beta-Ga2O3 (C2/m), Re on Ga's site, charge +3, spin 1/2, on the Ga site with 6 O at a mean 2.00 Å, about Cs symmetry, nucleus: Ga with 6 O at 1.89 to 2.16 Å, 3.17 Å from the atom with the most spin, mean of 2 alike by DD-PBE0 on HSE06 geometries → ⁶⁹Ga quadrupole coupling constant 18.6 MHz, local spin population from Voronoi analysis 0.012 electrons
wurtzite AlN (P6$_{3}$mc), Ga–Hf defect pair ($\mathrm{Ga_{Al}}$–$\mathrm{Hf_{Al}}$), charge 0, spin 1/2, about C1 symmetry, nucleus: Ga with 4 N at 1.93 to 1.95 Å, part of the defect, 3.14 Å from the atom with the most spin by PBEsol on HSE06 geometries → ⁶⁹Ga quadrupole coupling constant 6.65 MHz, local spin population from Voronoi analysis 0.010 electrons
alpha-Al$_{2}$O$_{3}$, Ga–Hf defect pair ($\mathrm{Ga_{Al}}$–$\mathrm{Hf_{Al}}$), charge 0, spin 1/2, about C3 symmetry, nucleus: Ga with 3 O at 1.87 Å, part of the defect and with the most spin by DD-PBE0 on HSE06 geometries (remark: this charge is never the stable one) → ⁶⁹Ga quadrupole coupling constant -5.32 MHz, local spin population from Voronoi analysis 0.335 electrons
wurtzite GaN (P63mc), interstitial W, charge +1, spin 1/2, about Cs symmetry, nucleus: Ga with 4 N at 1.93 to 1.96 Å, 4.01 Å from the atom with the most spin, mean of 2 alike by DFT-HSE06 (remark: the sign means little, as η is near 1) → ⁶⁹Ga quadrupole coupling constant 9.23 MHz, quadrupolar asymmetry parameter η$_{Q}$ 0.91
bixbyite In$_{2}$O$_{3}$ (Ia$\bar{3}$), Ga–Mg defect pair ($\mathrm{Ga_{In}}$–$\mathrm{Mg_{In}}$), charge 0, spin 1/2, on the In site with 6 O at a mean 2.18 Å and the In site with 6 O at a mean 2.19 Å, about C1 symmetry, nucleus: Ga with 6 O at 2.00 to 2.15 Å, part of the defect, 2.15 Å from the atom with the most spin by r2SCAN on HSE06 geometries (remark: a lower, rearranged state exists) → ⁶⁹Ga quadrupole coupling constant 13.2 MHz, local spin population from Voronoi analysis -0.007 electrons
rutile SnO$_{2}$ (P4$_{2}$/mnm), Ga–N defect pair ($\mathrm{Ga_{Sn}}$–$\mathrm{N_{O}}$), charge -1, spin 1/2, about C2v symmetry, nucleus: Ga with 5 O at 1.98 to 2.04 Å and 1 N at 2.03 Å, part of the defect, 2.03 Å from the atom with the most spin by PBEsol on HSE06 geometries (remark: the sign means little, as η is near 1) → ⁶⁹Ga quadrupole coupling constant 16.7 MHz
beta-SiC, Ga on the Si site, 3C polytype, charge 0, spin 1/2, about C3v symmetry, nucleus: Ga with 4 C at 1.98 to 2.11 Å, part of the defect, 2.11 Å from the atom with the most spin by r2SCAN on HSE06 geometries → ⁶⁹Ga quadrupole coupling constant 38.4 MHz, local spin population from Voronoi analysis 0.028 electrons
argutite (GeO$_{2}$), Ga–Si defect pair ($\mathrm{Ga_{Ge}}$–$\mathrm{Si_{Ge}}$), charge 0, spin 1/2, about Cs symmetry, nucleus: Ga with 6 O at 1.89 to 2.08 Å, part of the defect, 2.08 Å from the atom with the most spin by DFT-HSE06 → ⁶⁹Ga quadrupole coupling constant 15.2 MHz, quadrupolar asymmetry parameter η$_{Q}$ 0.57, local spin population from Voronoi analysis -0.005 electrons, spin-up minus spin-down s occupation in the atom's PAW sphere -0.002 electrons, p-projected spin magnetization within the atom's PAW sphere -0.004 electrons, integrated d spin density inside the atomic PAW sphere -0.001 electrons